single Ag atom on S-deficient freestanding monolayer 1T-HfS2, with a closest pair of S atoms removed from the top and bottom surfaces, at its adsorption site by r²SCAN+rVV10 => Bader charge of Ag -0.45 e, Hirshfeld moment of Ag 0.02 μB, net spin moment 1 μB, shortest Ag-Hf distance 2.87 Å
NH2/NH-terminated amorphous Si3N4 (4.3 NH2/nm², 4.3 NH/nm²), reaction [C2H3O2]* + Ru(cymene)(chd) → [C2H3O2]Ru(cymene)* + chd (Ru(cymene)(chd) = (1,3-cyclohexadiene)(p-cymene)ruthenium) at a full inhibitor layer of acetic acid (bound by AcOH + NH2* → C2H3O2* + NH3; 4.3 per nm²), less one molecule per cell,, surface cell area 1.16 nm² by optB88-vdW//r²SCAN+rVV10 (remark: not checked against measurements; its edge-sharing tetrahedra may be unusually reactive; one patch of a glass that a learned potential made; the slab has a lower form) => reaction energy (from the separated reactants to the separated products) 1.08 eV
amorphous In-Ga-Zn-O (In:Ga:Zn = 1:1:2), In atom (with a share of the trapped electrons; neighbours O at 2.11, 2.21, 2.31 and 2.52 Å; nearest metal Ga at 2.56 Å; 3.98 Å from the defect) at interstitial H (charge -1; as a hydroxyl; nearest metals Ga at 2.5 Å, In at 2.7 Å, Ga at 2.8 Å, In at 3.0 Å and Zn at 3.1 Å) by LAK ΔSCF on r²SCAN geometries (remark: not checked against measurements; a learned potential made the glass; the structure isn't a minimum in HSE06; metals trap two of the electrons, and in HSE06 such forms are almost never as stable as charge +1; includes a lasting rearrangement of the glass; without the cell's charged background, about 0.2 eV higher per unit of positive charge) => core-level In 3d binding-energy shift (relative to its element's mean in the defect-free film) 0.02 eV
rutile TiO2 with 2 Ti replaced by Al and 2 by Sb in a supercell of 8 formula units, lowest arrangement found, stress-free, space group Cmmm, the ideal rutile cell's axes a ≤ b by DFT (PBEsol) (remark: the same calculation in PBEsol on the r2SCAN+rVV10 structure missed its lab check) => optical permittivity along a 5.16, optical permittivity along b 5.16, optical permittivity along c 6.35
gas-phase reaction MoI3 → MoI2 + I by a collision-limit estimate on PBE0-D3(BJ) with Lindemann falloff (remark: not checked against measurements) => log10 of an upper bound on the rate constant in s⁻¹ (300 °C, in 100 Pa of N2) -9.8
magnesium-doped Hf0.5Zr0.5O2 in the polar Pca2_1 phase, Mg on 3.12% of cation sites with compensating V_O on 1.56% of O sites, (001)-oriented film at -3% epitaxial strain, biaxial, one Zr16Hf15MgO63 special quasirandom structure, uniform switching through the Pbcm phase, oxygen ions passing through the cation planes by HSE06 on r²SCAN+rVV10 geometries => theoretical band gap (at the transition state) 5.28 eV
reaction SiF4(NH3)(g) + e⁻ → SiF3(NH3)⁺(g) + F(g) + 2e⁻ by ωB97M-V//ωB97X-D3(BJ) (remark: not checked against measurements) => thermochemical threshold energy at 0 K 12.31 eV
gas-phase dissociative ionization e⁻ + ScCl2(OiPr) → ScCl2 + OiPr⁺ (rearranged) + 2 e⁻ by B2GP-PLYP-D3(BJ)//ωB97X-D3(BJ) (remark: not checked against measurements) => thermochemical threshold energy at 0 K 11.00 eV